Calculated properties

[r2SCAN ΔSCF on r2SCAN+rVV10 geometries] O(2×2)/Ru(0001) surface with hcp-site O at 1/4 ML coverage, surface O atom (bonded to 3 Ru, and to Al of the adsorbate; 0.1 Å above the adsorbate-free surface's top heavy atom) beside intact adsorbed AlMe2Cl, 0.99 nm⁻² coverage (remark: its lab check passed, but had no case like this): core-level O 1s binding energy (from the Fermi level, calibrated to one measured line) = 530.64 eV
[scalar-relativistic r2SCAN] iodine–platinum neutral-atom pair in isolation, pair energy minus the sum of the isolated-atom energies, lowest state found (remark: not checked against measurements): interaction energy (0.4 Å apart) = 8803.6 eV, interaction energy (0.45 Å apart) = 6136.6 eV, interaction energy (0.5 Å apart) = 4432.9 eV, interaction energy (0.6 Å apart) = 2478.7 eV, interaction energy (0.7 Å apart) = 1432.1 eV, interaction energy (0.8 Å apart) = 853.8 eV
[rev-vdW-DF2] Ta(NH2)Br adsorbed on the N termination of epsilon-TaN(10-11): shortest bond from adsorbate Ta to surface N = 1.98 Å, shortest bond from adsorbate Ta to surface Ta = 2.79 Å, shortest bond from adsorbate N to surface Ta = 2.16 Å, Ta-Br bond length within the adsorbate = 2.48 Å, Ta-N bond length within the adsorbate = 2.16 Å, longest N-H bond length within the adsorbate = 1.03 Å
[HSE06 (relaxed in HSE06)] amorphous Ga2O3 containing one interstitial O2 molecule, relative to O2 gas with EF at the conduction band minimum, for a void-adjacent site whose q = 0 configuration is triplet O2 with neither O metal-bound (remark: a learned potential made the glass; not checked against measurements, and a related check on crystals missed; without dispersion; one site in one model): formation energy (charge 0) = 1.11 eV, formation energy (charge -1) = 0.74 eV, formation energy (charge -2) = -1.15 eV
[r2SCAN with half a core hole] amorphous InGaZnO4 (a-InGaZnO4), hydroxyl's O at interstitial H (charge +1) (remark: such values missed their lab check; a learned potential made the glass; some sites aren't minima in HSE06; some sites include a lasting rearrangement of the glass): centroid of the O K-edge absorption (over 528 to 548 eV, with 1 eV broadening, calibrated to ZnO's measured peak, mean over the 7 sites where it's bonded to 1 Ga and 2 Zn) = 540.36 eV, centroid of the O K-edge absorption (over 528 to 548 eV, with 1 eV broadening, calibrated to ZnO's measured peak, mean over the 6 sites where it's bonded to 2 In and 1 Ga) = 540.02 eV, centroid of the O K-edge absorption (over 528 to 548 eV, with 1 eV broadening, calibrated to ZnO's measured peak, mean over the 4 sites where it's bonded to 2 In and 1 Zn) = 540.16 eV, centroid of the O K-edge absorption (over 528 to 548 eV, with 1 eV broadening, calibrated to ZnO's measured peak, mean over the 3 sites where it's bonded to 3 In) = 539.74 eV, centroid of the O K-edge absorption (over 528 to 548 eV, with 1 eV broadening, calibrated to ZnO's measured peak, mean over the 8 sites where it's bonded to 1 In and 1 Ga) = 540.19 eV, centroid of the O K-edge absorption (over 528 to 548 eV, with 1 eV broadening, calibrated to ZnO's measured peak, mean over the 8 sites where it's bonded to 1 In, 1 Ga and 1 Zn) = 540.06 eV
[DFT-LDA] B and La co-doped wurtzite AlN (8.33% and 8.33% of cation sites, respectively), zero stress, one Al40B4La4N48 special quasirandom structure (SQS) (remark: the same calculation in HSE06 missed its lab check): calculated band gap (counting any defect levels) = 2.46 eV
[r2SCAN+rVV10] 12-formula-unit rutile TiO2 cell containing 3 Sc in place of Ti and 1 more in interstitial positions, lowest-energy arrangement identified, zero stress, space group P1, ideal rutile cell setting with a ≤ b (remark: this method missed its lab check; the rutile cell can't hold a distortion that may lower it; undoped rutile TiO2 comes out much too soft): soft-mode frequency along a = 82 cm-1, soft-mode frequency along b = 67 cm-1, soft-mode frequency along c = 67 cm-1, soft-mode share of the ionic permittivity along a = 0.19, soft-mode share of the ionic permittivity along b = 0.18, soft-mode share of the ionic permittivity along c = 0.20
[DFT (r2SCAN)] inverse spinel zinc orthostannate [P4_122, No. 91], substitutional strontium impurity at the tin site: distance from the Sr atom to its nearest neighbour, O (charge 0) = 2.31 Å, displacement of the Sr atom from the lattice site (charge 0) = 0.34 Å, distance from the Sr atom to its nearest neighbour, O (charge -1) = 2.30 Å, displacement of the Sr atom from the lattice site (charge -1) = 0.21 Å, distance from the Sr atom to its nearest neighbour, O (charge -2) = 2.33 Å, displacement of the Sr atom from the lattice site (charge -2) = 0.18 Å